First-principles data

Calculations on ZrHf2S5Te in P1, No. 1 with CAM-B3LYP (remark: doubtful: it includes the strain energy of another functional's geometry) yield an enthalpy of mixing ΔH_mix from the R3 end members Hf3S5Te and Zr3S5Te of 0.261 meV per atom.